1. SrIr2Si2 (Fddd): r2SCAN meta-GGA wavelength of the reflectance dip 560 nm, R_min at the reflectivity dip 31 %